formula & symmetry & method & remark & result \\
\hline
KHC4O4Cl2 & P1 & r²SCAN & - & high-frequency dielectric constant ε$_{∞}$ 2.66; ionic contribution to the dielectric constant 3.01; refractive index (RI) 1.63; refractive index anisotropy (Δn) 0.247; normal-incidence reflectivity from ε$_{∞}$ 0.057; electronic polarisability 14.9 Å³ per formula unit \\
PBr$_{7}$ (tetrabromophosphonium tribromide) & Pnma & HSE06 & - & high-frequency dielectric constant ε$_{∞}$ 4.52; refractive index (RI) 2.13; refractive index anisotropy (Δn) 0.326; normal-incidence reflectivity from ε$_{∞}$ 0.130; electronic polarisability 33.1 Å³ per formula unit \\
CdCON2H4Cl2 & P-1 & HSE06 & - & high-frequency dielectric constant ε$_{∞}$ 2.80; refractive index (RI) 1.67; refractive index anisotropy (Δn) 0.097; normal-incidence reflectivity from ε$_{∞}$ 0.063; electronic polarisability 12.6 Å³ per formula unit \\
BaMnIrO6 & P312 & HSE06 & - & high-frequency dielectric constant ε$_{∞}$ 5.74; refractive index (RI) 2.40; refractive index anisotropy (Δn) 0.694; normal-incidence reflectivity from ε$_{∞}$ 0.169; electronic polarisability 19.0 Å³ per formula unit \\
AsSb$_{2}$Se$_{2}$ & C2/m & r2SCAN and r2SCAN+rVV10 & - & high-frequency dielectric constant ε$_{∞}$ 18.6; ionic contribution to the dielectric constant 33.8; refractive index (RI) 4.31; refractive index anisotropy (Δn) 0.620; normal-incidence reflectivity from ε$_{∞}$ 0.389; electronic polarisability 27.1 Å³ per formula unit \\
alpha-MnMoO4-type chromium(III) vanadate & C2/m & HSE06 & - & high-frequency dielectric constant ε$_{∞}$ 4.70; refractive index (RI) 2.17; refractive index anisotropy (Δn) 0.014; normal-incidence reflectivity from ε$_{∞}$ 0.136; electronic polarisability 9.31 Å³ per formula unit \\
CuF$_{4}$Ni & Cmmm & HSE06 & - & high-frequency dielectric constant ε$_{∞}$ 2.51; refractive index (RI) 1.58; refractive index anisotropy (Δn) 0.026; normal-incidence reflectivity from ε$_{∞}$ 0.051; electronic polarisability 5.32 Å³ per formula unit \\
FeGeMgO$_{4}$ & Imma & r2SCAN+U and HSE06 & - & high-frequency dielectric constant ε$_{∞}$ 3.62; ionic contribution to the dielectric constant 5.51; refractive index (RI) 1.90; refractive index anisotropy (Δn) 0.027; normal-incidence reflectivity from ε$_{∞}$ 0.097; electronic polarisability 8.10 Å³ per formula unit \\
pyrite-type N$_{2}$Si & - & r²SCAN & - & high-frequency dielectric constant ε$_{∞}$ 5.20; ionic contribution to the dielectric constant 5.45; refractive index (RI) 2.28; refractive index anisotropy (Δn) 0.000; normal-incidence reflectivity from ε$_{∞}$ 0.152; electronic polarisability 3.05 Å³ per formula unit \\
Mg3HgSe4 & P-43m & HSE06 & - & high-frequency dielectric constant ε$_{∞}$ 5.17; refractive index (RI) 2.27; refractive index anisotropy (Δn) 0.000; normal-incidence reflectivity from ε$_{∞}$ 0.151; electronic polarisability 29.7 Å³ per formula unit \\
La$_{3}$O$_{14}$YZr$_{4}$ & R$\bar{3}$m & HSE06 & - & high-frequency dielectric constant ε$_{∞}$ 4.16; refractive index (RI) 2.04; refractive index anisotropy (Δn) 0.001; normal-incidence reflectivity from ε$_{∞}$ 0.117; electronic polarisability 37.9 Å³ per formula unit \\
half-Heusler PdSnTi & - & HSE06 & - & high-frequency dielectric constant ε$_{∞}$ 20.1; refractive index (RI) 4.49; refractive index anisotropy (Δn) 0.000; normal-incidence reflectivity from ε$_{∞}$ 0.404; electronic polarisability 12.1 Å³ per formula unit \\
SeTeZn$_{2}$ & P3m1 & HSE06 & - & high-frequency dielectric constant ε$_{∞}$ 6.65; refractive index (RI) 2.58; refractive index anisotropy (Δn) 0.030; normal-incidence reflectivity from ε$_{∞}$ 0.195; electronic polarisability 15.8 Å³ per formula unit \\
Rb$_{2}$S$_{2}$ (dirubidium disulfide) & Immm & HSE06 & - & high-frequency dielectric constant ε$_{∞}$ 2.72; refractive index (RI) 1.65; refractive index anisotropy (Δn) 0.098; normal-incidence reflectivity from ε$_{∞}$ 0.060; electronic polarisability 12.6 Å³ per formula unit \\
K$_{2}$SeBr$_{6}$ (potassium hexabromoselenate(IV)) & Fm$\bar{3}$m & r2SCAN and r2SCAN+rVV10 & has imaginary modes & high-frequency dielectric constant ε$_{∞}$ 4.49; refractive index (RI) 2.12; refractive index anisotropy (Δn) 0.000; normal-incidence reflectivity from ε$_{∞}$ 0.129; electronic polarisability 35.7 Å³ per formula unit; frequency of the highest polar LO mode 257 cm^-1 \\
CaMgSi & Pnma & HSE06 & - & high-frequency dielectric constant ε$_{∞}$ 15.1; refractive index (RI) 3.88; refractive index anisotropy (Δn) 0.214; normal-incidence reflectivity from ε$_{∞}$ 0.349; electronic polarisability 13.5 Å³ per formula unit \\
Al$_{4}$O$_{9}$V$_{2}$ & P$\bar{3}$c1 & HSE06 & - & high-frequency dielectric constant ε$_{∞}$ 3.73; refractive index (RI) 1.93; refractive index anisotropy (Δn) 0.047; normal-incidence reflectivity from ε$_{∞}$ 0.101; electronic polarisability 15.5 Å³ per formula unit \\
Fe$_{6}$GdO$_{34}$P$_{8}$Rb$_{7}$ & P$\bar{1}$ & HSE06 & - & high-frequency dielectric constant ε$_{∞}$ 2.87; refractive index (RI) 1.69; refractive index anisotropy (Δn) 0.051; normal-incidence reflectivity from ε$_{∞}$ 0.066; electronic polarisability 75.8 Å³ per formula unit \\
delafossite AgO$_{2}$Yb & - & HSE06 & - & high-frequency dielectric constant ε$_{∞}$ 4.34; refractive index (RI) 2.08; refractive index anisotropy (Δn) 0.069; normal-incidence reflectivity from ε$_{∞}$ 0.124; electronic polarisability 7.95 Å³ per formula unit \\
Y3AlS6 & Cmc21 & r²SCAN & - & high-frequency dielectric constant ε$_{∞}$ 5.68; ionic contribution to the dielectric constant 6.73; refractive index (RI) 2.38; refractive index anisotropy (Δn) 0.044; normal-incidence reflectivity from ε$_{∞}$ 0.167; electronic polarisability 33.2 Å³ per formula unit \\
O$_{6}$PtSr$_{2}$Zn & R$\bar{3}$ & HSE06 & - & high-frequency dielectric constant ε$_{∞}$ 11.1; refractive index (RI) 3.34; refractive index anisotropy (Δn) 0.197; normal-incidence reflectivity from ε$_{∞}$ 0.290; electronic polarisability 22.9 Å³ per formula unit \\
Ba5As4 & Cmce & r2SCAN and r2SCAN+rVV10 & - & high-frequency dielectric constant ε$_{∞}$ 8.88; ionic contribution to the dielectric constant 11.9; refractive index (RI) 2.98; refractive index anisotropy (Δn) 0.053; normal-incidence reflectivity from ε$_{∞}$ 0.247; electronic polarisability 53.6 Å³ per formula unit \\
double perovskite CoIrLa$_{2}$O$_{6}$ & - & HSE06 & - & high-frequency dielectric constant ε$_{∞}$ 5.61; refractive index (RI) 2.37; refractive index anisotropy (Δn) 0.146; normal-incidence reflectivity from ε$_{∞}$ 0.165; electronic polarisability 18.2 Å³ per formula unit \\
BrC$_{2}$N$_{2}$NiRb & I4/mmm & HSE06 & - & high-frequency dielectric constant ε$_{∞}$ 3.03; refractive index (RI) 1.74; refractive index anisotropy (Δn) 0.032; normal-incidence reflectivity from ε$_{∞}$ 0.073; electronic polarisability 13.8 Å³ per formula unit \\